DFT results

β-Si3N4(0001) with 6.0 OH and 6.0 NH per nm², etch step (*N)2SiF2 + HF(g) + NH3(g) → (*N)SiF3 + *NH + NH3(g) (HF breaking the Si-N back bond, with NH3 as the proton's relay; once the site has reacted with 1 HF; the site also has a dative bond to *NH2), 1.50 nm² cell
functional: HSE06-D3(BJ)//r²SCAN+rVV10
remark: r2SCAN+rVV10 missed its lab check on barriers; a higher saddle may lie on the way; a lower path may exist; the saddle covers only a later part of the step; the surface is metastable, as it has a lower form
energy of the transition state with respect to the infinitely separated reactants: 0.07 eV